First-principles data

La4Sb3As (Pm-3m) | PBEsol | transverse speed of sound in a polycrystal 2.275 km/s | elastic Debye temperature 236.5 K
InBi₂Te₂Se₂Cl (#8) | PBEsol | transverse speed of sound in a polycrystal 1.267 km/s | elastic Debye temperature 137.8 K
Al2In3N5 (Imm2) | PBEsol | transverse speed of sound in a polycrystal 3.551 km/s | elastic Debye temperature 498.8 K
VReB₂ (#38) | PBEsol | transverse speed of sound in a polycrystal 4.320 km/s | elastic Debye temperature 677.9 K
Au₄Se₄BrCl₃ (#1) | HSE06+D3(BJ) | transverse speed of sound in a polycrystal 1.280 km/s | elastic Debye temperature 144.2 K
Hg₂Ag₂P₂Se₃S₅ (#1) | PET-OMAD-S+D3(BJ) (machine-learned potential) | transverse speed of sound in a polycrystal 1.760 km/s | elastic Debye temperature 212.6 K
Li₃Cs₂At₅ (#12) | PBEsol | transverse speed of sound in a polycrystal 0.976 km/s | elastic Debye temperature 94.70 K
Zn2Si2P3Sb (C2) | PBEsol | transverse speed of sound in a polycrystal 3.421 km/s | elastic Debye temperature 413.2 K